{"compound": "Si(111), with one H on each top Si atom", "system": "etch step (*Si)GeF3 + HCl(g) → *SiH + GeClF3(g) (HCl breaking the last Ge-Si back bond), 1.15 nm² cell", "method": "HSE06-D3(BJ)//r2SCAN+rVV10", "remark": "its k-points omit Γ, so the gap may be too wide", "calculated HOMO–LUMO gap of the thin slab before the step, including surface states [eV]": 1.85, "vacuum-aligned HOMO level of the starting slab [eV]": -6.23, "lowest unoccupied orbital energy of the initial slab on the absolute vacuum scale [eV]": -4.38, "calculated electronic gap of the thin slab model at the TS geometry, counting surface states [eV]": 1.86, "calculated thin-slab band gap including surface states after the reaction step and removal of any gaseous product [eV]": 1.85, "vacuum-referenced energy of the slab's highest occupied state after reaction and desorption of any volatile product [eV]": -5.30}
{"compound": "NH2/OH/NH-terminated a-Si2N2O (1.7, 3.4 and 3.4 groups/nm², respectively)", "system": "etch step (*NH)2(*O)SiF + H2O(g) → (*NH)(*O)SiF(OH) + *NH2 (H2O breaking the Si-N back bond), Si center with initial d(Si–F) = 1.59 Å, d(Si–O) = 1.64 Å and d(Si–N) = 1.69, 1.71 Å, breaking the 1.71 Å bond, cell area 1.18 nm²", "method": "HSE06-D3(BJ)//r2SCAN+rVV10", "remark": "its edge-sharing tetrahedra may be unusually reactive; one patch of a glass that a learned potential made; one site of one small amorphous model; the surface is metastable, as it has a lower form", "calculated band gap of the thin slab with adsorbed products, including surface states [eV]": 5.21}
{"compound": "AlN(10-10), with one NH2 on each top Al and one H on each top N", "system": "etch step *Al + *NH2 + HBr(g) → *Al-Br + NH3(g) (HBr turning NH2 into NH3), 0.93 nm² cell", "method": "HSE06-D3(BJ)//r2SCAN+rVV10", "calculated HOMO–LUMO gap of the thin slab before the step, including surface states [eV]": 4.91, "vacuum-aligned HOMO level of the starting slab [eV]": -5.93, "lowest unoccupied orbital energy of the initial slab on the absolute vacuum scale [eV]": -1.01, "calculated thin-slab band gap including surface states after the reaction step and removal of any gaseous product [eV]": 4.78, "vacuum-referenced energy of the slab's highest occupied state after reaction and desorption of any volatile product [eV]": -6.32, "vacuum-aligned lowest unoccupied level of the product slab, free of gaseous products [eV]": -1.54}
{"compound": "β-Si3N4(0001) with surface group densities of 6.0 nm⁻² for OH and 6.0 nm⁻² for NH", "system": "etch step (*N)2(*NH)Si(OH) + HF(g) → (*N)2SiF(OH)···*NH2 (HF adding across the Si-N back bond (to *NH)), cell area 1.50 nm²", "method": "HSE06-D3(BJ)//r2SCAN+rVV10", "remark": "one edge is a state of the slab's back; the surface is metastable, as it has a lower form", "calculated HOMO–LUMO gap of the thin slab before the step, including surface states [eV]": 5.02, "vacuum-aligned HOMO level of the starting slab [eV]": -7.26, "lowest unoccupied orbital energy of the initial slab on the absolute vacuum scale [eV]": -2.24, "calculated band gap of the thin slab with adsorbed products, including surface states [eV]": 5.01}
{"compound": "SiO2(0001) (α-quartz, 9.7 geminal SiOH/nm²)", "system": "etch step (*O)SiF3 + H2(g) → *OH + SiHF3(g) (H2 breaking the last Si-O back bond; once the site has reacted with 1 HF), cell area 1.44 nm²", "method": "HSE06-D3(BJ)//r2SCAN+rVV10", "calculated HOMO–LUMO gap of the thin slab before the step, including surface states [eV]": 7.45, "vacuum-aligned HOMO level of the starting slab [eV]": -9.12, "lowest unoccupied orbital energy of the initial slab on the absolute vacuum scale [eV]": -1.66, "calculated thin-slab band gap including surface states after the reaction step and removal of any gaseous product [eV]": 7.42, "vacuum-referenced energy of the slab's highest occupied state after reaction and desorption of any volatile product [eV]": -9.07, "vacuum-aligned lowest unoccupied level of the product slab, free of gaseous products [eV]": -1.65}
{"compound": "(2×1)-reconstructed Ge(100) surface with each dimer atom capped by a single Br", "system": "etch step (*Ge)GeBr3 → *GeBr + GeBr2(g) (GeBr2 leaving; once the site has reacted with 2 Br2), cell area 1.28 nm²", "method": "r2SCAN+rVV10", "remark": "includes the strain of a crowded layer; its k-points omit Γ, so the gap may be too wide; may include the relief of strain in an etched pit; other bonds change too", "calculated thin-slab band gap including surface states after the reaction step and removal of any gaseous product [eV]": 1.14}
{"compound": "fluorinated α-Al2O3(1-102), with 8.2 terminal F and 8.2 bridging F per nm²", "system": "etch step *AlF3 + HCl(g) → *AlF3-Cl + H (on 1 O) (HCl splitting its H-Cl bond), cell area 1.22 nm²", "method": "HSE06-D3(BJ)//r2SCAN+rVV10", "remark": "the surface is metastable, as it has a lower form", "calculated HOMO–LUMO gap of the thin slab before the step, including surface states [eV]": 7.52, "vacuum-aligned HOMO level of the starting slab [eV]": -12.47, "lowest unoccupied orbital energy of the initial slab on the absolute vacuum scale [eV]": -4.95}
{"compound": "Si0.5Ge0.5(100)-(2×1), with one F on each dimer atom", "system": "etch step (*GeF)(*Si)2SiF + HF(g) → (*GeF)(*Si)SiF2 + *SiH (HF breaking the Si-Si back bond), at the Si that starts bonded to F at 1.60, Si at 2.35, Si at 2.36 and Ge at 2.47 Å, whose 2.36 Å bond breaks, 1.22 nm² cell", "method": "HSE06-D3(BJ)//r2SCAN+rVV10", "remark": "its k-points omit Γ, so the gap may be too wide; one random arrangement of the alloy", "calculated HOMO–LUMO gap of the thin slab before the step, including surface states [eV]": 1.82, "vacuum-aligned HOMO level of the starting slab [eV]": -7.38, "lowest unoccupied orbital energy of the initial slab on the absolute vacuum scale [eV]": -5.55, "calculated electronic gap of the thin slab model at the TS geometry, counting surface states [eV]": 1.80, "calculated band gap of the thin slab with adsorbed products, including surface states [eV]": 1.98}